Calculated properties

Copper diffusion via vacancies in cubic RuSi in Pm-3m (substituting for Si, as a complex with a vacant Si site) was studied in optB86b-vdW on r2SCAN geometries (remark: the same calculation in r2SCAN missed its lab check; may not be converged with the cell's size), where its diffusion activation energy at constant vacancy concentration equals 2.25 eV. the aqueous-phase hydrolysis of the Si-Ge linkage by water in the SiF3-Ge(GeH3)3 cluster representing SiGe (3 additional explicit water molecules, pure water, associative mechanism) was studied in ωB97M-V/SMD//B3LYP-D4 (remark: this method missed its lab check), where its electronic energy ΔE of the prereaction complex referenced to the free reactants equals -27.9 kJ/mol, its electronic energy of TS1 (Si–O bond formation and H transfer) relative to the separated reactants equals 12.7 kJ/mol, its electronic energy of adduct IM1 with respect to the separated reactants equals -43.4 kJ/mol, its electronic energy change from the isolated reactants to transition state 2 (Si-Ge bond dissociation) equals 24.1 kJ/mol, its electronic energy of the post-cleavage intermediate Int2 (new ligand on the central atom) relative to the separated-reactant asymptote equals 5.2 kJ/mol and its E_elec(TS3, H transfer) − ΣE_elec(isolated reactants) equals 8.4 kJ/mol. Within HSE06, a P vacancy with added F near the interface of Al2O3 on In-terminated InP(001) (2.0 Å into the InP from interface 1, the upper cation-terminated (001) face of InP against Al2O3) (remark: one site in one model) is found to have a net spin magnetic moment in charge state +2 of 0.00 μ_B, a d(F–In), shortest bond of the F atom, q = +2 of 2.211 Å and a net atomic charge on the F atom from IAO population analysis, charge state +2 of -0.56 e. Within r2SCAN, sulfur substituting for nitrogen (S_N) in hexagonal GaN (charge +1, C3v symmetry, atom: the defect's S, with 4 Ga as neighbours) is found to have a highest single-atom vibrational wavenumber with all other atoms frozen of 382 cm-1, a single-atom vibrational frequency along the axis of intermediate stiffness with all other atoms frozen of 377 cm-1 and a single-atom vibrational frequency in the softest direction with all other atoms frozen of 376 cm-1. Within r2SCAN+rVV10, the band of the antisymmetric Mo-C stretch of C bonded to Mo and O (mixed with the skeletal bend at C bonded to Mo and O; 2 modes per cell) at the reacting site after the step Mo(CO)6 → Mo(CO)5* + CO* on bare (110)-oriented W (A_cell = 1.1 nm²) (remark: such values missed their lab check in r2SCAN+rVV10; the product may have lower forms) is found to have a harmonic wavenumber of the lowest mode in the band of 385 cm-1 and a harmonic wavenumber of the highest mode in the band of 395 cm-1. the gas-phase ligand exchange SiH(N(CH3)2)3 + SiH2Cl2 → SiHCl(N(CH3)2)2 + SiH2ClN(CH3)2 was studied in ωB97M-V//ωB97X-D3(BJ) (remark: not checked against measurements), where its enthalpy of reaction at 298 K equals -20.7 kJ/mol, its ΔG_rxn (100 °C, 1 bar) equals -27.8 kJ/mol, its ΔG_rxn (200 °C, 1 bar) equals -29.5 kJ/mol, its ΔG_rxn (300 °C, 1 bar) equals -31.1 kJ/mol and its ΔG_rxn (400 °C, 1 bar) equals -32.7 kJ/mol. The reaction O-H* + O-V(NMe2)3* → (O)2V(NMe2)2* + HNMe2 (later ligand exchange; following O-H* + V(NMe2)4 → O-V(NMe2)3* + HNMe2; the grafted V is bonded to one O of the surface) on amorphous SiO2 with 4.1 OH/nm² (lateral cell area of 1.45 nm²) was studied in rev-vdW-DF2//r2SCAN+rVV10 (remark: not checked against measurements; one patch of a glass that a learned potential made), where its E_rxn to fully separated products equals 0.67 eV, its reaction energy to separated products at the most favourable site found equals 0.43 eV, its reaction energy to the adsorbed products, before desorption equals 0.04 eV and its energy cost of desorbing the gaseous product from the surface equals 0.63 eV. solid Ti(iPr-amd)2Cl2 (molecular crystal, P21/c symmetry, primitive-cell Z = 8, hypothetical structure with the Zr analogue as template) was studied in r2SCAN+rVV10//rev-vdW-DF2 (remark: the same calculation in rev-vdW-DF2 missed its lab check on differences between like compounds; the crystal wasn't fully relaxed), where its sublimation energy excluding zero-point and thermal contributions equals 140.7 kJ/mol and its Δ_subH at 298 K (approximated by static Δ_subE − 2RT) equals 135.7 kJ/mol. Niobium substituting for zinc (Nb_Zn) in zinc-blende ZnSe in F-43m was studied in r2SCAN with HSE06 band edges (remark: a further charge may be stable; a charge may not be stable), where its most positive thermodynamically stable charge state equals 3 e. Within optB88-vdW//rev-vdW-DF2, CHCHCCHCO* → CHCHCCHC* + O* on Ir(100) (remark: the same calculation in rev-vdW-DF2 missed its lab check) is found to have a forward activation barrier from the adsorbed reactant of 1.10 eV. Within DD-RSH-CAM, Pt on La's site in rhombohedral LaAlO3 in R-3c (remark: a further charge may be stable) is found to have a most positive thermodynamically stable charge state of 3 e and a lowest stable charge state q of -3 e. Within PBEsol, the Co solute atom at the (111) surface of cubic Cu in Fm-3m ((332) vicinal, no reconstruction, step B (close-packed, triangular microfacet), 11.7 Å terraces, Co_ad on the terrace (fcc hollow), 1 Co/7.6 Å of step) is found to have a perpendicular distance d⊥ above the bulk-terminated terrace of 1.71 Å and a minimum Co-Cu distance of 2.31 Å. An O atom (neighbours Zn at 1.94 Å (which has 3 O), Zn at 2.01 Å (4 O), In at 2.11 Å (5 O), In at 2.19 Å (6 O); 2.62 Å from the defect) at an O vacancy with one H 2.7 Å away (charge 0; as H on metal; the missing O was bonded to 2 In and 1 Zn; the metals nearest to the vacant site are In at 1.7 Å, Zn at 2.1 Å, In at 2.2 Å, In at 3.1 Å and Zn at 3.7 Å) in In-Zn-O in the amorphous phase (In:Zn at. ratio 1:1) was studied in r2SCAN (remark: not checked against measurements; a learned potential made the glass; this form is never the stable one in HSE06), where its oxygen-17 isotropic hyperfine coupling (HFC) equals -29.7 MHz, its smallest-magnitude principal value of the ¹⁷O hyperfine tensor equals -21.9 MHz, its ¹⁷O hyperfine principal value (intermediate in magnitude) equals -22.2 MHz and its ¹⁷O hyperfine principal value (largest in magnitude) equals -44.8 MHz. Within r2SCAN+rVV10, the band of the antisymmetric N-H stretch of NH2 bonded to Hf (the higher in wavenumber of 2 such; one mode per cell) at the reacting site after the step N-H* + N-Hf(NH2)3* → (N)2Hf(NH2)2* + NH3 (earlier: HfCl4 binds at N-H and loses Cl as HCl, then NH3 replaces the grafted group's Cl with NH2, releasing HCl (three times)) on β-Si3N4(0001) with NH2 and NH coverages of 6.0 and 6.0 nm⁻² (A_cell = 1.5 nm²) (remark: the product may have lower forms) is found to have a bond length averaged over the stretching bonds of 1.011 Å and a bond-projected interatomic force constant in Cartesian coordinates of 42.0 eV/Å². Within optB88-vdW//rev-vdW-DF2, the reaction Pt(CH2CHCH2)2* → Pt(CH2CHCH2)* + CH2CHCH2* on Si-terminated PtSi(011) (axes b < a < c) precovered with 15.8 Si per nm² (lateral cell area: 1.58 nm²) (remark: the same calculation in rev-vdW-DF2 missed its lab check on clean surfaces' barriers; the barrier may be far too high, as the path may not begin at the reactant's lowest pose; the surface itself rearranges; the search may have missed a lower arrangement of the layer; it binds differently on the clean surface) is found to have a transition-state destabilisation relative to the clean surface, both energies referenced to the gas (positive = less stable) of 0.96 eV. PH3 adsorbed on bare Ni(100) (coverage 1.04 per nm², intact) was studied in r2SCAN+rVV10 (remark: at best metastable, as a reacted form is lower in r2SCAN+rVV10), where its Bader net charge on the adsorbed molecule or its fragments equals 0.13 e, its adsorbate-induced work function change equals -0.65 eV and its absolute net spin population of the adsorbate from Hirshfeld analysis equals 0.04 μ_B. Within r2SCAN+rVV10, a free-standing (101) film of 8 cation layers cut from polar orthorhombic (Pca21) HfO2 (polar axis c, with 3 × (O replaced by 2 F) on each face per 36 Å² cell) (remark: not checked against measurements; it may have no barrier to the lower form; only metastable) is found to have an interlayer relaxation between cation layers 7 and 8 relative to the bulk (numbered from the positive polar surface) of 2.1 %. Within RPBE//rev-vdW-DF2, adsorbed CH3CH2O on Ru(0001) with preadsorbed CH2CHCHCH2 at 2.0 per nm² (lateral cell area: 1.02 nm²) (remark: the same calculation in rev-vdW-DF2 missed its lab check on clean surfaces) is found to have an E_form (ref. CH4(g), H2O(g), H2(g)) of 2.09 eV and a weakening of adsorption relative to the clean surface (positive if weaker) of 0.26 eV. Within LAK on r2SCAN geometries, an O atom (bonded to 2 Ga and 1 Zn; 3.00 Å from the defect) at an O vacancy holding one H (charge +1; as H on metal; the missing O was bonded to 1 In, 2 Ga and 1 Zn; nearest metals Ga at 1.8 Å, Zn at 2.1 Å, Ga at 2.3 Å, In at 2.4 Å and Ga at 3.5 Å) in a-InGaZnO (In:Ga:Zn = 1:4:1) (remark: such values missed their lab check; a learned potential made the glass) is found to have a ¹⁷O quadrupolar coupling constant C_Q of 3.27 MHz. An oxygen vacancy (V_O) in rutile SnO2 (total spin moment of 1 μB in the +1 charge state and 0 μB in the 0 charge state) was studied in DD-r2SCAN (remark: such barriers missed their lab check, and real ones can be far lower), where its Marcus-theory energy barrier to electron capture, initial charge +1 equals 0.00 eV, its hole capture barrier Eb (classical, CCD, initial charge state q = 0) equals 1.10 eV and its hole capture barrier from Marcus theory (initial charge state 0) equals 1.40 eV. Within HSE06 on r2SCAN geometries, an O atom (bonded to 3 Ga; 3.84 Å from the defect) at an O vacancy holding two H (charge 0; as two H on metals; the missing O was bonded to 3 Ga; nearest metals Ga at 1.9 Å, Ga at 2.2 Å, Ga at 2.6 Å, Ga at 2.7 Å and Ga at 2.9 Å) in Ga2O3 in the amorphous state (remark: such values missed their lab check; a learned potential made the glass) is found to have a ¹⁷O quadrupolar coupling constant C_Q of 5.55 MHz. Within r2SCAN+rVV10, a regular Al-O bond adjacent to the Al2O3/4H-SiC(0001) interface (1.3 Å into the amorphous Al2O3 from interface 1, the Si face, (0001), of 4H-SiC against Al2O3, total charge 0, reaction: among the atoms of Al-O + HF, a step that breaks O-H and forms O-H) (remark: one path at one site in one model; a more direct path may be much lower; not checked against measurements) is found to have a forward activation energy of 1.09 eV and a reverse barrier of 0.70 eV. Within ωB97X-D3(BJ), the gas-phase reaction Mo(NH2)3Cl2 + NH3 → Mo(NH2)4Cl + HCl is found to have a length of the newly formed Mo–N bond in the first product of 1.93 Å, a Mayer bond order of the new Mo-N bond in the first product of 1.16, a Hirshfeld partial charge on the Mo atom of the first product of 0.79 e, a H-Cl distance (new bond, second product) of 1.28 Å and a Mayer's bond order for the new hydrogen-chlorine bond in the second-listed product of 0.99. An O atom (bonded to 1 Ga and 3 Zn; to 1 Ga and 2 Zn without the defect; 3.37 Å from the defect) at an O vacancy with one H 3.9 Å away (charge -1; as H on metal; the missing O was bonded to 1 Ga and 3 Zn; the metals nearest to the vacant site are Ga at 1.6 Å, Zn at 1.6 Å, Ga at 2.0 Å, Ga at 3.2 Å and Ga at 3.3 Å) in amorphous In-Ga-Zn oxide (In:Ga:Zn = 1:3:2) was studied in HSE06 on r2SCAN geometries (remark: such values missed their lab check; a learned potential made the glass; it may ionize in a larger cell; metals trap two of the electrons, and in HSE06 such forms are almost never as stable as charge +1), where its ¹⁷O quadrupolar coupling constant C_Q equals -4.19 MHz. Yttrium substituting for silicon (Y_Si) in cubic Ni3Si in Pm-3m was studied in r2SCAN, where its Bader charge on Y equals 1.44 e, its Y magnetic moment equals 0.02 μ_B, its defect relaxation volume equals 13.4 Å3 and its minimum Y-Ni distance equals 2.59 Å. Within r2SCAN+rVV10 on rev-vdW-DF2 geometries, an ordered monolayer of the thiol C10H5F17S (R-SH → RS* + ½ H2, R = 1H,1H,2H,2H-perfluorodecyl) on adsorbate-free NiAl(110) (packing density 2.47 molecules/nm², 2 per supercell) (remark: not checked against measurements) is found to have a reaction energy per molecule relative to the uncoated surface and gas-phase molecules (negative = favorable) of -1.98 eV and a work function of the bare surface of 4.86 eV. Within LAK on r2SCAN geometries, a Ga atom (bonded to 5 O at 1.81 to 2.03 Å) in Ga-Zn-O in the amorphous phase (Ga:Zn at. ratio 1:1) (sample 3, generated by quenching, no defect introduced) (remark: such values missed their lab check; a learned potential made the glass) is found to have a quadrupole interaction constant C_Q of the ⁷¹Ga nucleus of -17.9 MHz. the reaction SiH2Cl2* → SiHCl2* + H* on Ni-terminated δ-Ni2Si(100) (axes b < a < c) precovered with 5.7 Cl per nm² (1.05 nm² cell) was studied in r2SCAN+rVV10//rev-vdW-DF2 (remark: the same calculation in rev-vdW-DF2 missed its lab check on clean surfaces' barriers), where its Ea,app (from the gas-phase reactant) equals -1.23 eV and its transition-state destabilisation relative to the clean surface, both energies referenced to the gas (positive = less stable) equals 0.85 eV. Within a mean-field microkinetic model on RPBE//rev-vdW-DF2 (worse than guessing on published processes), thermal ALD of TiSi2 on Si/Ti-terminated C54-TiSi2(131) (axes a < b < c) from Ti(N(CH3)2)2Cl2, then SiH3CH3 (doses: 10 Pa for 2 s then 100 Pa for 10 s, with 5 s purges) (remark: this model missed its lab check; growth from the precursor alone may be false; the model has no sink for the precursor's carbon, so any that stays limits growth; saturation is unsure, as dense layers rebuild the surface; no growth of TiSi2, with solid C favoured; that may be false, as this functional puts deposition too far uphill) is found to have a net Si gain per ALD cycle at a substrate temperature of 100 °C of 0.00 atoms/nm², a net Ti gain per ALD cycle at a substrate temperature of 100 °C of 0.00 atoms/nm², a net Si gain per ALD cycle at a substrate temperature of 200 °C of 0.00 atoms/nm², a net Ti gain per ALD cycle at a substrate temperature of 200 °C of 0.00 atoms/nm², a net Si gain per ALD cycle at a substrate temperature of 300 °C of 0.00 atoms/nm² and a net Ti gain per ALD cycle at a substrate temperature of 300 °C of 0.00 atoms/nm². Within r2SCAN, zinc interstitial near the heterointerface of an amorphous Al2O3 film on amorphous InGaZn4O7 (4.0 Å into the amorphous Al2O3 from interface 1, bonded to 5 O at charge +2) (remark: one site in one model; shallow levels aren't counted) is found to have a lowest-formation-energy charge state across the whole amorphous InGaZn4O7 band gap of 2 e. Ge–Ge bond oxidation in Ge(OH)2F-GeH3 (a germanium cluster model) by H2O2 in aqueous solution (with 3 extra water molecules treated explicitly, 1 mol L⁻¹ etchant, oxidation via a multistep mechanism) was studied in PBE0-D3(BJ)/SMD//B3LYP-D4 (remark: this method missed its lab check; ωB97M-V's barriers for Ge and SiGe are far above those from measured etch rates), where its activation free energy at 25 °C (largest rise from the reactants or any earlier minimum) equals 99.0 kJ/mol and its lg(k/s⁻¹) per bond from Eyring theory at 25 °C and c(etchant) = 1 mol/L equals -4.5. Within r2SCAN, B on Se's site in Zn4SeS3 in P-43m (an ordered alloy) is found to have a Bader charge of the B atom in charge state +5 of 1.75 e, a Bader charge of the B atom in charge state +3 of 0.93 e, a Bader charge of the B atom in charge state 0 of -0.44 e and a Bader charge of the B atom in charge state -2 of -0.70 e.